{"formula": "amorphous La53Si28Al19 oxide", "xc": "HSE06", "remark": "a learned potential made the glass", "computed E_gap (incl. tail states) [eV]": 5.414}
{"formula": "amorphous Al49Si40Sr11 oxynitride with 6% N", "xc": "HSE06", "remark": "a learned potential made the glass", "computed E_gap (incl. tail states) [eV]": 4.847}
{"formula": "amorphous magnesium silicon oxynitride (Mg0.59Si0.41O1.171N0.16)", "xc": "r2SCAN", "remark": "a learned potential made the glass", "computed E_gap (incl. tail states) [eV]": 3.366}
{"formula": "amorphous silicon aluminum yttrium oxynitride (Si0.59Al0.27Y0.14O1.35N0.296)", "xc": "r2SCAN", "remark": "a learned potential made the glass", "computed E_gap (incl. tail states) [eV]": 3.719}
{"formula": "amorphous Si0.49Y0.43Mg0.08O1.71", "xc": "HSE06", "remark": "a learned potential made the glass", "computed E_gap (incl. tail states) [eV]": 5.720}
{"formula": "amorphous La0.37Si0.34Al0.19Ta0.1O1.77", "xc": "r2SCAN", "remark": "a learned potential made the glass", "computed E_gap (incl. tail states) [eV]": 4.458}
{"formula": "a-Si–Ta–Y–O (26.6 at.% Si, 4.6 at.% Ta, 1.6 at.% Y and 67.2 at.% O)", "xc": "r2SCAN", "remark": "a learned potential made the glass", "computed E_gap (incl. tail states) [eV]": 4.256}
{"formula": "amorphous Si0.67La0.25Ta0.08O1.92", "xc": "HSE06", "remark": "a learned potential made the glass", "computed E_gap (incl. tail states) [eV]": 5.528}
{"formula": "amorphous Al0.7Ta0.19Si0.11O1.75", "xc": "HSE06", "remark": "a learned potential made the glass", "computed E_gap (incl. tail states) [eV]": 5.136}
{"formula": "amorphous Al0.38Si0.3Ta0.25Y0.07O1.9", "xc": "HSE06", "remark": "a learned potential made the glass", "computed E_gap (incl. tail states) [eV]": 5.081}
{"formula": "amorphous Si93Ti7 oxynitride with 40% N", "xc": "HSE06", "remark": "a learned potential made the glass", "computed E_gap (incl. tail states) [eV]": 2.839}
{"formula": "amorphous Si81Y19 oxynitride with 34% N", "xc": "HSE06", "remark": "a learned potential made the glass", "computed E_gap (incl. tail states) [eV]": 4.483}